Within BEEF-vdW on rescaled rev-vdW-DF2 geometries, atomic nitrogen incorporated interstitially just below the (10-11)-oriented Ru surface (most stable subsurface site at depths of 2.15 to 4.3 Å, 1.5 N per nm²) (remark: the same calculation in rev-vdW-DF2 missed its lab check on pure metals) is found to have an absorption energy (N taken from gaseous NH3 minus 3/2 H2, negative if exothermic) of 2.62 eV and an energy relative to N on the surface of 2.68 eV.

Within PBEsol on r2SCAN geometries, Nb-site Rh (Rh_Nb) in Al3Nb [#139] (remark: not checked against measurements) is found to have a solution energy (against bulk Rh and bulk Nb) of 0.14 eV.

thermal ALD of ZrSi2 on Si-terminated ZrSi2(021) (axes c < a < b) from ZrI4, then SiH2Cl2 (doses: 10 Pa for 2 s then 100 Pa for 10 s, with 5 s purges) was studied in a mean-field microkinetic model on rev-vdW-DF2 (worse than guessing on published processes) (remark: this model missed its lab check; some by-products' volatility is assumed; no growth of ZrSi2; that may be false, as this functional puts deposition too far uphill), where its net Si growth per cycle (300 °C) equals 0.00 atoms/nm², its net Zr growth per cycle (300 °C) equals 0.00 atoms/nm², its net Si growth per cycle (400 °C) equals 0.030 atoms/nm² and its net Zr growth per cycle (400 °C) equals 0.015 atoms/nm².

An ordered monolayer of the sulfonic acid C6H6O3S (R-SO3H → RSO3* + H*, R = phenyl, H* on a surface anion) on rutile TiO2, clean (110) surface (areal density 3.49 nm⁻², 2-molecule supercell) was studied in optB88-vdW on rev-vdW-DF2 geometries (remark: not checked against measurements; sensitive to the slab's thickness), where its reaction energy per molecule (from the uncoated surface and the gas, negative if favourable) equals -2.44 eV.

Within r²SCAN, a Zn atom (bonded to 4 O; 3.11 Å from the defect) at interstitial H (charge -1; as a hydroxyl; nearest metals Zn at 2.5 Å, In at 2.7 Å, In at 2.8 Å, In at 3.0 Å and Zn at 3.1 Å) in amorphous oxide with a metal composition of In:Ga:Zn = 2:1:2 (remark: not checked against measurements; a learned potential made the glass; metals trap two of the electrons, and in HSE06 such forms are almost never as stable as charge +1; includes a lasting rearrangement of the glass; without the cell's charged background, about 0.2 eV higher per unit of positive charge; with the core hole its sign may differ) is found to have an initial-state Zn 1s binding-energy shift (relative to its element's mean in the defect-free film) of -0.27 eV and an initial-state Zn 1s binding-energy shift (relative to the same atom without the defect) of 0.13 eV.

Within HSE06, an interstitial Cl atom (Cl_i) in Si (charge 0, spin 1/2, about C2 symmetry, nucleus: Si with 4 Si at 2.33 to 2.36 Å, 5.51 Å from the atom with the most spin, mean of 4 alike) (remark: the cell is far too small for this state; sensitive to the k-mesh; the isotropic part lacks core polarization) is found to have an isotropic ²⁹Si hyperfine coupling a of -14.2 MHz and an axial ²⁹Si hyperfine coupling b (A∥ = a + 2b) of -0.45 MHz.

Al on Si's site next to Sn on Si's site in alpha-quartz SiO2 [P3221] (charge +1, spin 1, about C1 symmetry, nucleus: O with 1 Si at 1.61 Å and 1 Al at 1.67 Å, 2.83 Å from the atom with the most spin) was studied in DD-PBE0 on HSE06 geometries (remark: HSE06, which gave the structure, may spread the hole too far), where its isotropic ¹⁷O hyperfine coupling a equals -2.83 MHz, its axial ¹⁷O hyperfine coupling b (A∥ = a + 2b) equals -3.83 MHz, its quadrupole coupling eQVzz/h of ¹⁷O equals -3.66 MHz and its net spin on the atom (in its Voronoi cell) equals 0.051 electrons.

a bilayer of GaSe-type Ga2SeTe (Se-Ga-Ga-Te from the bottom) in AbbA CaaC stacking (stacking sequence read from the bottom up, capital letters denote anions) was studied in r2SCAN+rVV10 (remark: not checked against measurements), where its valence band maximum relative to the vacuum above (at Γ) equals -5.019 eV, its share of the valence band maximum on layer 1 from the bottom equals 100 %, its share of the valence band maximum on layer 2 from the bottom equals 0.00 %, its conduction band minimum relative to the vacuum above (at Γ) equals -3.689 eV, its share of the conduction band minimum on layer 1 from the bottom equals 18 % and its share of the conduction band minimum on layer 2 from the bottom equals 82 %.

Within LAK on r2SCAN geometries, Ge-doped AlN (P63mc, 2.78% of Al sites substituted, 1.3×10²¹ cm⁻³) (without spin-orbit coupling, periodic arrangement of neutral dopant atoms, undoped bulk r2SCAN cell dimensions) (remark: not checked against measurements) is found to have a shift of the valence band edge on doping (aligned at the host's cores) of 0.003 eV, a spectral weight kept by the valence band edge of 95 %, a share of the valence band edge on Ge of 0.8 % and a spin splitting of the valence band edge (minority minus majority) of 0.038 eV.

Within RPBE, Al diffusion along the Σ7 (321)[-111] symmetric tilt grain boundary in bcc Mo (remark: the same calculation in r2SCAN missed its lab check) is found to have a segregation energy from its most stable site in bulk Mo (negative if bound) of -0.34 eV.

Within rev-vdW-DF2, the reaction Si3H8* → SiH3SiH2* + SiH3* on Si-terminated PtSi(011) (axes b < a < c) precovered with 3.8 CH3 per nm² (1.58 nm² of surface per periodic cell) is found to have a Si-Si distance in the transition state (breaking bond) of 2.57 Å, a magnitude of the transition state's imaginary frequency (rigid slab) of 131 cm-1, a net Bader charge on the adsorbate in the transition state of -0.02 e and a zero-point correction to the forward barrier of -0.04 eV.

An ordered monolayer of the phosphonic acid C18H39O3P (R-PO(OH)2 → RPO3H* + H*, R = octadecyl, H* on a surface anion) on rutile GeO2, clean (110) surface (areal density 2.8 nm⁻², 1-molecule supercell) was studied in rev-vdW-DF2 (remark: this kind of calculation missed its lab check; sensitive to the slab's thickness; such changes were mostly too negative), where its change in work function on coating (the step in the vacuum level, with no band bending) equals -2.37 eV.

Within r²SCAN, Sr-substituted polar orthorhombic Hf0.5Zr0.5O2 with Sr on 3.12% of cation sites and 1.56% of the O sites vacant to compensate it (epitaxially strained to the (001) plane of the polar phase at -3% biaxial strain, in its own lowest-energy orientation, single Zr16Hf15SrO63 SQS) (remark: not checked against measurements) is found to have an energy relative to the polar Pca21 film of -59.6 meV per formula unit.

Within B3LYP-D4/C-PCM, the first transition state for aqueous cleavage of the Y-O bond in Y(OH)2(H2O)-OY(OH)2(H2O), a cluster model of Y2O3, by H2O2 with its O-O bond intact (3 further explicit waters, etchant at 1 mol/L, a path on which the metal first binds the new group; at this point: Y-O forms) is found to have a magnitude of the imaginary frequency of 120 cm-1 and an angle between the forming bond and the bond to the leaving group of 87 degrees.

a wurtzite AlN(0001) film sandwiched between two V(111) electrodes under short-circuit boundary conditions (8 cation planes thick, bcc V strained to fit the film, abrupt single-domain model, planes counted from the interface that the polarization points away from) was studied in r2SCAN+rVV10 (remark: not checked against measurements; an electrode reconstructed), where its mean cation Bader charge in cation plane 1 equals 2.39 e, its mean cation Bader charge in cation plane 2 equals 2.40 e, its mean cation Bader charge in cation plane 3 equals 2.40 e, its mean cation Bader charge in cation plane 4 equals 2.40 e, its mean cation Bader charge in cation plane 5 equals 2.40 e and its mean cation Bader charge in cation plane 6 equals 2.40 e.

Within transition-state theory with Eckart tunneling on PBE0-D3(BJ)//ωB97X-D3(BJ), the gas-phase insertion MoHCp(CO)3 + SiCl2 → Mo(SiHCl2)Cp(CO)3 (remark: the same calculation in ωB97M-V missed its lab check on rates; may be far slower at low pressure) is found to have a log10 of the rate constant in cm³ molecule⁻¹ s⁻¹ (100 °C, high-pressure limit) of -19.0, a log10 of the rate constant in cm³ molecule⁻¹ s⁻¹ (200 °C, high-pressure limit) of -18.3, a log10 of the rate constant in cm³ molecule⁻¹ s⁻¹ (300 °C, high-pressure limit) of -17.8 and a log10 of the rate constant in cm³ molecule⁻¹ s⁻¹ (400 °C, high-pressure limit) of -17.5.

A Zr vacancy (V_Zr) in ZrSiO4 [#141] (spin state with total moment 2 μB for defect charge +2 and 1 μB for defect charge +1) was studied in HSE06, where its transition level above valence band (+2/+1) equals 0.78 eV and its transition level below conduction band (+2/+1) equals 5.68 eV.

Rh(hexafluoroacetylacetonate)* + O* → Rh* + CF3C(O)2CHC(CF3)O* on Rh(100) (hfac: hexafluoroacetylacetonate) was studied in r2SCAN+rVV10//rev-vdW-DF2 (remark: the same calculation in rev-vdW-DF2 missed its lab check; a bond is so stretched that an adsorbate may be little more than its pieces; the saddle is only one stage's, and another may be higher; the barrier may be too low, as DFT didn't follow the whole path; the barrier may be far too high, as the path may not begin at the reactant's lowest pose; DFT didn't follow the whole path), where its activation barrier from the separately adsorbed reactants equals 1.60 eV.

Ce-doped MgZnO2 (Pmc2₁), 6.25% Ce_Zn, 1.3×10²¹ cm⁻³ (ordered-alloy model without spin-orbit coupling, periodic arrangement of neutral dopant atoms, undoped bulk r2SCAN cell dimensions) was studied in LAK on r2SCAN geometries (remark: not checked against measurements), where its magnetic moment per dopant equals 1.02 μB, its magnetic moment on Ce equals 1.00 μB and its magnetic moment on Ce's neighbors equals -0.04 μB.

Ta-site Cr (Cr_Ta) in Ta2C [#164] was studied in PBEsol on r2SCAN geometries, where its magnetic moment of Cr equals 0 μB.

The F–Si complex (F_i–Si_C) in 4H-SiC [#186] (at a hexagonal (h) C lattice site, total spin moment 0 μB in the +1 charge state and 1 μB in the 0 charge state, a metastable rather than ground state in the +1 charge state) was studied in HISS + one-dimensional multiphonon theory with HSE06 coupling (remark: one charge is never the lowest (negative U); one vibration describes it poorly; such values missed their lab check badly, and real capture can be far faster), where its direct multiphonon capture cross-section at 300 K (hole capture at charge 0) equals 1.4e-16 cm².

Within r2SCAN+rVV10, polar Pca2₁ Hf0.5Zr0.5O2 with cation-site fractions of 3.12% Sr and 6.25% Ta (fully relaxed, one Zr15Hf14Ta2SrO64 SQS, lowest unconstrained polarization switching pathway found for 32 f.u.) (remark: not checked against measurements) is found to have a switching barrier of 47.7 meV per formula unit.

Within r2SCAN+rVV10, the reaction CoCp(CO)2 → Co(C5H5)(CO)* + CO* (dissociative adsorption) on clean Cu(110) (cell cross-section 1.08 nm² parallel to the surface) (remark: not checked against measurements) is found to have a reaction energy (from the separated reactants to the product) of -2.21 eV and a reaction energy (from the separated reactants to the product, at the best site found) of -2.29 eV.

An In atom (bonded to 6 O; 3.53 Å from the defect) at an O vacancy (charge 0; the missing O was bonded to 1 In and 2 Ga; nearest metals In at 1.5 Å, Ga at 1.6 Å, Ga at 2.4 Å, Zn at 2.7 Å and In at 3.4 Å) in amorphous oxide with a metal composition of In:Ga:Zn = 3:1:1 was studied in LAK on r2SCAN geometries (remark: such values missed their lab check, which had only other elements; a learned potential made the glass), where its quadrupole coupling C_Q of ¹¹⁵In equals -231 MHz.

oxygen vacancy near the interface of silicon (110) with SiO2 (0.7 Å into the amorphous SiO2 from interface 1, total charge 0, reaction: Si-Si + H2 → Si-H + H-Si) was studied in r2SCAN+rVV10 (remark: one path at one site in one model; may include a change elsewhere in the stack; not checked against measurements), where its forward barrier equals 1.55 eV, its reverse barrier equals 2.33 eV and its reaction energy (final less initial state) equals -0.78 eV.

Within r²SCAN, a Zn atom (bonded to 4 O; to 5 O without the defect; 3.76 Å from the defect) at interstitial H (charge -1; as H on metal; nearest metals Zn at 1.6 Å, Zn at 1.7 Å, Zn at 2.0 Å, Zn at 2.6 Å and Zn at 3.4 Å) in amorphous In-Zn oxide (In:Zn = 1:3) (remark: such values missed their lab check; a learned potential made the glass; usually not the lowest form at this charge) is found to have a quadrupole coupling C_Q of ⁶⁷Zn of -18.9 MHz and a field-gradient asymmetry η of 0.26.

Within transition-state theory with Eckart tunneling on ωB97M-V//ωB97X-D3(BJ), the gas-phase ligand exchange Cu(dmap)2 + AlCl3 → Cu(dmap)Cl + Al(dmap)Cl2 (dmap: 1-dimethylamino-2-propoxide) (remark: not checked against measurements; in ωB97M-V at 300 °C it's limited by collisions, so only an upper bound; overstated, as the saddle lies below the reactants; the pair may be trapped as a complex) is found to have a log10 of the rate constant in cm³ molecule⁻¹ s⁻¹ (100 °C, high-pressure limit) of -9.6, a log10 of the rate constant in cm³ molecule⁻¹ s⁻¹ (200 °C, high-pressure limit) of -9.6, a log10 of the rate constant in cm³ molecule⁻¹ s⁻¹ (300 °C, high-pressure limit) of -9.5 and a log10 of the rate constant in cm³ molecule⁻¹ s⁻¹ (400 °C, high-pressure limit) of -9.5.

Within HSE06 on r2SCAN geometries, a Zn atom (bonded to 4 O; 2.73 Å from the defect) at interstitial H (charge -1; as H on metal; nearest metals Zn at 1.7 Å, In at 1.8 Å, Zn at 2.7 Å, Zn at 2.8 Å and Zn at 3.0 Å) in amorphous oxide with a metal composition of In:Ga:Zn = 2:1:3 (remark: such values missed their lab check; a learned potential made the glass; usually not the lowest form at this charge; includes a lasting rearrangement of the glass) is found to have a quadrupole coupling C_Q of ⁶⁷Zn of 28.3 MHz.

A free-standing 1.8 nm thick (100) film of HfN [Fm-3m] (8 atomic layers, 300 K, current along [001]) was studied in RPBE on rescaled r2SCAN geometries (remark: not checked against measurements), where its ballistic conductance per width equals 20.7 G₀/nm, its ballistic conductance per cross-sectional area equals 0.879 ×10¹⁵ S/m², its ratio to the bulk's ballistic conductance per area equals 0.843 and its ratio to the bulk's conductivity (at the same constant relaxation time) equals 0.753.

Within r2SCAN with a full core hole, an O atom (of a hydroxyl; neighbours Ga at 1.85 Å (which has 4 O), Ga at 1.99 Å (5 O); H at 0.982 Å; 0.98 Å from the defect) at interstitial H (charge +1; as a hydroxyl; nearest metals Ga at 2.3 Å, Zn at 2.5 Å, Zn at 2.6 Å, Ga at 2.6 Å and Zn at 2.8 Å) in amorphous InGaZnO4 cooled from the melt at 270 K/ps (1 eV broadening, energies calibrated against the measured ZnO peak) (remark: such values missed their lab check; a learned potential made the glass; includes a lasting rearrangement of the glass) is found to have an onset of the O K-edge absorption (where the cross-section reaches 0.25 Mb) of 533.81 eV, a centroid of the O K-edge absorption (over 528 to 548 eV) of 539.99 eV, a peak energy of the O K-edge absorption (1st of 4 peaks) of 536.3 eV, a peak energy of the O K-edge absorption (2nd of 4 peaks) of 539.8 eV, a peak energy of the O K-edge absorption (3rd of 4 peaks) of 544.6 eV and a peak energy of the O K-edge absorption (4th of 4 peaks) of 546.0 eV.

an O vacancy near the interface of GeO2 on Ge(110) (3.3 Å into the amorphous GeO2 from interface 1, at a site bonded to 2 Ge) was studied in HSE06 (remark: one site in one model; shallow levels aren't counted), where its stable charge across the gap of Ge equals 0.00 e.

Within PBEsol on r2SCAN+rVV10 geometries, an orthorhombic (Pca2_1) Hf0.5Zr0.5O2(001) ferroelectric capacitor with Ti-terminated TiN(111) electrodes at zero bias (8 cation planes thick, ordered alloy, rock-salt TiN strained to fit the film, abrupt single-domain model, polarization counted from cubic fluorite, with Sc in place of all the outermost cations and 1/2 O removed for each outermost cation at its top interface, polarized away from the top interface) (remark: not checked against measurements; the film became distorted at an interface; the reference film became distorted at an interface) is found to have a shift of the top interface's electron barrier from the stoichiometric interface's of 0.98 eV.